At the LDA level, indium-doped HfO$_{2}$, monoclinic P21/c polymorph, 6.25% cation-site substitution, 1.56% of O sites vacant as compensation (in-plane lattice fixed to the polar phase's (001) plane at 0% biaxial strain, most stable orientation of this phase, one Hf$_{30}$In$_{2}$O$_{63}$ special quasirandom structure) (remark: not checked against measurements) shows a shortest axis of the pseudocubic unit cell of 4.987 Å, a second-longest pseudocubic lattice parameter of 5.184 Å and a longest cell edge in the pseudocubic setting of 5.224 Å. At the r2SCAN level, t-phase (P42/nmc) Hf$_{0.5}$Zr$_{0.5}$O$_{2}$ with Y dopants on 6.25% of cation sites and both compensating (1.56%) and uncompensated (3.12%) vacancies on the O sublattice (zero pressure, one Hf$_{15}$Zr$_{15}$Y$_{2}$O$_{61}$ SQS) (remark: not checked against measurements) shows a shortest axis of the pseudocubic unit cell of 5.091 Å, a second-longest pseudocubic lattice parameter of 5.094 Å and a longest cell edge in the pseudocubic setting of 5.183 Å. At the PBEsol level, monoclinic (P21/c) ZrO2 with Ti on 6.25% of the cation sites (clamped to the polar phase's (111) plane at +1% biaxial strain, in its own lowest orientation, one quasi-random Zr30Ti2O64 cell) (remark: not checked against measurements) shows a shortest axis of the pseudocubic unit cell of 4.918 Å, a second-longest pseudocubic lattice parameter of 5.080 Å and a longest cell edge in the pseudocubic setting of 5.292 Å. According to LDA, HfO$_{2}$ + 9.38 at.% Mn (cation basis), orthorhombic Pbca, antipolar, with 4.69% of O sites empty to balance the dopant charge (zero pressure, one Hf$_{29}$Mn$_{3}$O$_{61}$ SQS) (remark: not checked against measurements) has a shortest axis of the pseudocubic unit cell of 4.965 Å, a second-longest pseudocubic lattice parameter of 5.025 Å and a longest cell edge in the pseudocubic setting of 5.122 Å. At the r2SCAN level, Al-doped, O-deficient tetragonal ZrO$_{2}$ (P42/nmc) with Al on 6.25% of cation sites and compensating vacancies on 1.56% of O sites (in-plane lattice fixed to the polar phase's (111) plane at +2% biaxial strain, most stable orientation of this phase, one Zr$_{30}$Al$_{2}$O$_{63}$ special quasirandom structure) (remark: not checked against measurements; the tetragonal cell is distorted, and is tetragonal only on average) shows a shortest axis of the pseudocubic unit cell of 5.105 Å, a second-longest pseudocubic lattice parameter of 5.113 Å and a longest cell edge in the pseudocubic setting of 5.252 Å. According to r2SCAN, samarium-doped Hf$_{0.5}$Zr$_{0.5}$O$_{2}$, monoclinic P21/c polymorph, 6.25% cation-site substitution, 1.56% of O sites vacant as compensation (zero pressure, one Hf$_{15}$Zr$_{15}$Sm$_{2}$O$_{63}$ SQS) (remark: not checked against measurements) has a shortest axis of the pseudocubic unit cell of 5.178 Å, a second-longest pseudocubic lattice parameter of 5.215 Å and a longest cell edge in the pseudocubic setting of 5.350 Å. According to LDA, HfO$_{2}$ + 3.12 at.% Sr (cation basis), orthorhombic Pbca, antipolar, with 1.56% of O sites empty to balance the dopant charge (in-plane lattice fixed to the polar phase's (111) plane at 0% biaxial strain, most stable orientation of this phase, one Hf$_{31}$SrO$_{63}$ special quasirandom structure) (remark: not checked against measurements) has a shortest axis of the pseudocubic unit cell of 4.968 Å, a second-longest pseudocubic lattice parameter of 5.027 Å and a longest cell edge in the pseudocubic setting of 5.193 Å. At the HSE06 level, Al,F-codoped monoclinic ZrO$_{2}$ (P21/c) with Al on 3.12% of cation sites and F on 1.56% of anion sites (zero pressure, one Zr$_{31}$AlO$_{63}$F SQS) (remark: not checked against measurements) shows a shortest axis of the pseudocubic unit cell of 5.144 Å, a second-longest pseudocubic lattice parameter of 5.177 Å and a longest cell edge in the pseudocubic setting of 5.332 Å. According to r2SCAN+rVV10, polar orthorhombic (Pca21) HfO2 with Mg on 3.12% of the cation sites and compensating vacancies on 1.56% of the O sites (clamped to the polar phase's (001) plane at -2% biaxial strain, in its own lowest orientation, one quasi-random Hf31MgO63 cell) (remark: not checked against measurements) has a shortest axis of the pseudocubic unit cell of 4.915 Å, a second-longest pseudocubic lattice parameter of 5.118 Å and a longest cell edge in the pseudocubic setting of 5.245 Å. According to r2SCAN+rVV10, antipolar orthorhombic (Pbca) HfO2 with V on 12.5% of the cation sites and N on 6.25% of the anion sites (stress-free, one quasi-random Hf28V4O60N4 cell) (remark: not checked against measurements) has a shortest axis of the pseudocubic unit cell of 4.950 Å, a second-longest pseudocubic lattice parameter of 5.026 Å and a longest cell edge in the pseudocubic setting of 5.183 Å. According to LDA, centrosymmetric orthorhombic (Pbcn) HfO$_{2}$ with Be dopants on 3.12% of the metal sites and dopant-compensating vacancies on 1.56% of the O sites (zero pressure, one Hf$_{31}$BeO$_{63}$ SQS) (remark: not checked against measurements) has a shortest axis of the pseudocubic unit cell of 4.903 Å, a second-longest pseudocubic lattice parameter of 5.133 Å and a longest cell edge in the pseudocubic setting of 5.606 Å. According to r2SCAN+rVV10, (Gd,Ta)-codoped Hf$_{0.5}$Zr$_{0.5}$O$_{2}$ in the non-polar Pbcn phase, with Gd on 3.12% and Ta on 3.12% of cation sites (zero pressure, one Hf$_{15}$Zr$_{15}$GdTaO$_{64}$ SQS) (remark: not checked against measurements) has a shortest axis of the pseudocubic unit cell of 4.968 Å, a second-longest pseudocubic lattice parameter of 5.204 Å and a longest cell edge in the pseudocubic setting of 5.682 Å. According to PBEsol, antipolar orthorhombic (Pbca) HfO2 with Co on 9.38% of the cation sites and compensating vacancies on 4.69% of the O sites (stress-free, one quasi-random Hf29Co3O61 cell) (remark: not checked against measurements) has a shortest axis of the pseudocubic unit cell of 5.002 Å, a second-longest pseudocubic lattice parameter of 5.064 Å and a longest cell edge in the pseudocubic setting of 5.170 Å. According to PBEsol, antipolar orthorhombic (Pbca) Hf0.5Zr0.5O2 with Gd on 6.25% of the cation sites, Sc on 6.25% of the cation sites and compensating vacancies on 3.12% of the O sites (stress-free, one quasi-random Hf14Zr14Gd2Sc2O62 cell) (remark: not checked against measurements) has a shortest axis of the pseudocubic unit cell of 5.051 Å, a second-longest pseudocubic lattice parameter of 5.092 Å and a longest cell edge in the pseudocubic setting of 5.221 Å. At the HSE06 level, aluminum-doped HfO$_{2}$, monoclinic P21/c polymorph, 6.25% cation-site substitution, 1.56% of O sites vacant as compensation (zero pressure, one Hf$_{30}$Al$_{2}$O$_{63}$ SQS) (remark: not checked against measurements) shows a shortest axis of the pseudocubic unit cell of 5.122 Å, a second-longest pseudocubic lattice parameter of 5.138 Å and a longest cell edge in the pseudocubic setting of 5.300 Å. According to HSE06, aluminum–silicon co-doped tetragonal HfO$_{2}$ (P42/nmc), on 6.25% and 3.12% of cation sites respectively, with 1.56% of O sites vacant as compensation (zero pressure, one Hf$_{29}$Al$_{2}$SiO$_{63}$ SQS) (remark: not checked against measurements; the tetragonal cell is distorted, and is tetragonal only on average) has a shortest axis of the pseudocubic unit cell of 5.036 Å, a second-longest pseudocubic lattice parameter of 5.058 Å and a longest cell edge in the pseudocubic setting of 5.193 Å. According to r2SCAN+rVV10, tetragonal (P42/nmc) HfO2 with La on 6.25% of the cation sites and Nb on 6.25% of the cation sites (clamped to the polar phase's (001) plane at -2% biaxial strain, in its own lowest orientation, one quasi-random Hf28La2Nb2O64 cell) (remark: not checked against measurements; the tetragonal cell is distorted, and is tetragonal only on average) has a shortest axis of the pseudocubic unit cell of 4.957 Å, a second-longest pseudocubic lattice parameter of 5.152 Å and a longest cell edge in the pseudocubic setting of 5.288 Å. According to r2SCAN+rVV10, Y-doped polar orthorhombic Hf$_{0.5}$Zr$_{0.5}$O$_{2}$ (Pca2₁) with Y on 6.25% of cation sites and charge-compensating vacancies on 1.56% of O sites (in-plane lattice fixed to the polar phase's (001) plane at +3% biaxial strain, most stable orientation of this phase, one Hf$_{15}$Zr$_{15}$Y$_{2}$O$_{63}$ special quasirandom structure) (remark: not checked against measurements) has a shortest axis of the pseudocubic unit cell of 4.966 Å, a second-longest pseudocubic lattice parameter of 5.207 Å and a longest cell edge in the pseudocubic setting of 5.420 Å. According to PBEsol, polar orthorhombic (Pca21) HfO2 with Ce on 6.25% of the cation sites (clamped to the polar phase's (111) plane at -3% biaxial strain, in its own lowest orientation, one quasi-random Hf30Ce2O64 cell) (remark: not checked against measurements) has a shortest axis of the pseudocubic unit cell of 5.007 Å, a second-longest pseudocubic lattice parameter of 5.029 Å and a longest cell edge in the pseudocubic setting of 5.174 Å. At the r2SCAN+rVV10 level, non-polar orthorhombic (Pbcn) Hf0.5Zr0.5O2 with Mn on 3.12% of the cation sites and compensating vacancies on 1.56% of the O sites (stress-free, one quasi-random Zr16Hf15MnO63 cell) (remark: not checked against measurements) shows a shortest axis of the pseudocubic unit cell of 4.972 Å, a second-longest pseudocubic lattice parameter of 5.196 Å and a longest cell edge in the pseudocubic setting of 5.649 Å. According to LDA, Ca-doped polar orthorhombic HfO$_{2}$ (Pca2₁) with Ca on 3.12% of cation sites and charge-compensating vacancies on 1.56% of O sites (in-plane lattice fixed to the polar phase's (001) plane at +2% biaxial strain, most stable orientation of this phase, one Hf$_{31}$CaO$_{63}$ special quasirandom structure) (remark: not checked against measurements) has a shortest axis of the pseudocubic unit cell of 4.919 Å, a second-longest pseudocubic lattice parameter of 5.080 Å and a longest cell edge in the pseudocubic setting of 5.289 Å. According to r2SCAN, Cd-doped, O-deficient tetragonal HfO$_{2}$ (P42/nmc) with Cd on 6.25% of cation sites and compensating vacancies on 3.12% of O sites (zero pressure, one Hf$_{30}$Cd$_{2}$O$_{62}$ SQS) (remark: not checked against measurements; the tetragonal cell is distorted, and is tetragonal only on average) has a shortest axis of the pseudocubic unit cell of 5.100 Å, a second-longest pseudocubic lattice parameter of 5.101 Å and a longest cell edge in the pseudocubic setting of 5.145 Å. According to LDA, monoclinic (P21/c) Hf0.5Zr0.5O2 with Mg on 3.12% of the cation sites and compensating vacancies on 1.56% of the O sites (clamped to the polar phase's (001) plane at -3% biaxial strain, in its own lowest orientation, one quasi-random Zr16Hf15MgO63 cell) (remark: not checked against measurements) has a shortest axis of the pseudocubic unit cell of 4.846 Å, a second-longest pseudocubic lattice parameter of 5.032 Å and a longest cell edge in the pseudocubic setting of 5.354 Å. According to r2SCAN, antipolar orthorhombic (Pbca) Hf0.5Zr0.5O2 with Ce on 6.25% of the cation sites (clamped to the polar phase's (111) plane at +3% biaxial strain, in its own lowest orientation, one quasi-random Hf15Zr15Ce2O64 cell) (remark: not checked against measurements) has a shortest axis of the pseudocubic unit cell of 5.134 Å, a second-longest pseudocubic lattice parameter of 5.160 Å and a longest cell edge in the pseudocubic setting of 5.332 Å. According to HSE06, gadolinium–germanium co-doped tetragonal HfO$_{2}$ (P42/nmc), on 12.5% and 6.25% of cation sites respectively, with 3.12% of O sites vacant as compensation (zero pressure, one Hf$_{26}$Gd$_{4}$Ge$_{2}$O$_{62}$ SQS) (remark: not checked against measurements; the tetragonal cell is distorted, and is tetragonal only on average) has a shortest axis of the pseudocubic unit cell of 5.100 Å, a second-longest pseudocubic lattice parameter of 5.139 Å and a longest cell edge in the pseudocubic setting of 5.143 Å. At the PBEsol level, monoclinic (P21/c) HfO2 with Ba on 3.12% of the cation sites and Nb on 6.25% of the cation sites (stress-free, one quasi-random Hf29Nb2BaO64 cell) (remark: not checked against measurements) shows a shortest axis of the pseudocubic unit cell of 5.113 Å, a second-longest pseudocubic lattice parameter of 5.194 Å and a longest cell edge in the pseudocubic setting of 5.272 Å. According to r2SCAN+rVV10, manganese-doped HfO$_{2}$, monoclinic P21/c polymorph, 6.25% cation-site substitution, 3.12% of O sites vacant as compensation (zero pressure, one Hf$_{30}$Mn$_{2}$O$_{62}$ SQS) (remark: not checked against measurements) has a shortest axis of the pseudocubic unit cell of 5.106 Å, a second-longest pseudocubic lattice parameter of 5.151 Å and a longest cell edge in the pseudocubic setting of 5.281 Å. According to HSE06, P42/nmc tetragonal Hf$_{0.5}$Zr$_{0.5}$O$_{2}$ containing 12.5% silicon on the metal sites (zero pressure, one Hf$_{14}$Zr$_{14}$Si$_{4}$O$_{64}$ SQS) (remark: not checked against measurements; the tetragonal cell is distorted, and is tetragonal only on average) has a shortest axis of the pseudocubic unit cell of 5.015 Å, a second-longest pseudocubic lattice parameter of 5.045 Å and a longest cell edge in the pseudocubic setting of 5.266 Å. At the r2SCAN level, calcium-doped Hf$_{0.5}$Zr$_{0.5}$O$_{2}$, monoclinic P21/c polymorph, 3.12% cation-site substitution, 1.56% of O sites vacant as compensation (zero pressure, one Zr$_{16}$Hf$_{15}$CaO$_{63}$ SQS) (remark: not checked against measurements) shows a shortest axis of the pseudocubic unit cell of 5.147 Å, a second-longest pseudocubic lattice parameter of 5.205 Å and a longest cell edge in the pseudocubic setting of 5.324 Å. According to r2SCAN, centrosymmetric orthorhombic (Pbcn) HfO$_{2}$ with La dopants on 12.5% of the metal sites and dopant-compensating vacancies on 3.12% of the O sites (zero pressure, one Hf$_{28}$La$_{4}$O$_{62}$ SQS) (remark: not checked against measurements) has a shortest axis of the pseudocubic unit cell of 5.010 Å, a second-longest pseudocubic lattice parameter of 5.247 Å and a longest cell edge in the pseudocubic setting of 5.668 Å. According to r2SCAN+rVV10, Ge:Hf$_{0.5}$Zr$_{0.5}$O$_{2}$ in the antipolar Pbca phase, 3.12 cation% Ge (zero pressure, one Zr$_{16}$Hf$_{15}$GeO$_{64}$ SQS) (remark: not checked against measurements) has a shortest axis of the pseudocubic unit cell of 5.008 Å, a second-longest pseudocubic lattice parameter of 5.058 Å and a longest cell edge in the pseudocubic setting of 5.226 Å. According to r2SCAN+rVV10, antipolar orthorhombic (Pbca) HfO2 with Sm on 6.25% of the cation sites and compensating vacancies on 1.56% of the O sites (stress-free, one quasi-random Hf30Sm2O63 cell) (remark: not checked against measurements) has a shortest axis of the pseudocubic unit cell of 5.031 Å, a second-longest pseudocubic lattice parameter of 5.079 Å and a longest cell edge in the pseudocubic setting of 5.241 Å.